compound, symmetry, case, functional, remark, result
triclinic PbBa, "P-1, triclinic", -, HISS, -, volume 38.0 Å³/atom
cubic CuCo4Se8, "F-43m, cubic", -0.5% biaxial strain in the (111) plane, GGA-PBEsol, -, volume 17.9 Å³/atom
Lu2CCl2, P-3m1, on the lattice of Sc2CCl2, r2SCAN+D3(BJ), -, mean electron mass 0.34 m_e
tetragonal AlNi5Se2, "I4/mmm, tetragonal", +0.75% biaxial strain in the (001) plane, vdW-DF-cx, -, density of states within about 0.2 eV of the Fermi level 0.583 states/eV per atom
orthorhombic HfO3, "Cmcm, orthorhombic", -0.5% biaxial strain in the (010) plane, MS0, doubtful, hole mass (harmonic mean over directions) 3.371 m_e
orthorhombic Ni4RhFe, "Amm2, orthorhombic", "+2% biaxial strain in the (001) plane, other dimensions held", r²SCAN, -, net moment 1.13 μB/atom
Cd5BeS3Te3, Cm, -2.4% biaxial strain in the (001) plane, GGA-PBEsol, -, volume 26.2 Å³/atom
tetragonal AlRu5Ti4, "P4/mmm, tetragonal", +1.2% uniaxial strain along [100], SevenNet-l3i5 (machine-learned potential), -, "energy relative to the unstrained cell 1.508 meV/atom; uniaxial stress, positive in tension 2.776 GPa"